PBEsol ΔSCF on r²SCAN+rVV10 geometries predicts that a surface Zn atom (bonded to 3 O, and to O of the adsorbate; 1.6 Å below the adsorbate-free surface's top heavy atom) beside intact adsorbed H2O on pristine surface of amorphous InGaZnO4 (coverage 0.86 per nm²) (remark: its lab check passed, but had no case like this; one small patch, and a learned potential made the glass; at best metastable, as a reacted form is lower) has a ΔBE(Zn 2p3/2) vs. the substrate peak of 0.45 eV.
HSE06 ΔSCF on r²SCAN+rVV10 geometries gives a surface Zn atom (bonded to 3 O; 1.5 Å below the adsorbate-free surface's top heavy atom) beside reacted AlMe2Cl (split into C2H6Al (on O) and Cl (on Zn)) on hydroxylated wurtzite ZnO(0001) surface with 5.6 OH per nm² in bridge sites (coverage 0.92 per nm²) (remark: its lab check passed, but had no case like this; the slab has an unscreened polarization field; the slab's own field lowers the top's lines by roughly 0.2 eV against the substrate's; other products may be lower) a ΔBE(Zn 2p3/2) vs. the substrate peak of 0.83 eV.